Computed values

r2SCAN+rVV10 on rescaled rev-vdW-DF2 geometries run on Zr_Rh defect 4.0 Å below the Rh(110) surface (remark: the same calculation in rev-vdW-DF2 missed its lab check on pure metals) finished: formation energy of substitutional Zr on the Rh site (referenced to the elemental solids) = -2.49 eV, energy of the impurity at this site relative to the same kind of site 5.2 Å deep (negative means more stable here) = -0.16 eV
LAK on r2SCAN geometries run on amorphous ternary oxide containing gallium and zinc in a mole ratio of 2 to 1, Ga atom (bonded to 4 O; 3.73 Å from the defect) at an O vacancy holding one H (charge -1; as H on metal; the missing O was bonded to 3 Ga; nearest metals Ga at 1.2 Å, Ga at 1.8 Å, Ga at 2.8 Å, Ga at 2.9 Å and Zn at 3.5 Å) (remark: such values missed their lab check; a learned potential made the glass; metals trap two of the electrons; the sign means little, as η is near 1) finished: ⁷¹Ga quadrupole coupling C_Q (eQV_zz/h) = 11.3 MHz
GGA-PBEsol run on W [Im-3m, cubic], random distribution of Cr on the W sublattice, 25.0 defects per 100 lattice sites finished: typical Cr–Cr NN distance = 2.61 Å, typical nearest-neighbor distance from Cr to W = 2.59 Å, typical W–W NN distance = 2.64 Å
one-shot HSE06 on r2SCAN+rVV10 orbitals and geometries run on unsupported (100) nanosheet comprising 6 cationic layers of orthorhombic Pbcn-ZrO2, indexed with a = 5.0 Å, b = 5.6 Å, c = 5.2 Å, no adsorbates (remark: this method missed its lab check; the Pbcn crystal isn't quite a minimum; it may have no barrier to the lower form; only metastable; the k-mesh can miss a band edge) finished: mean bulk-based ionization potential (IP) of the top and bottom surfaces = 8.64 eV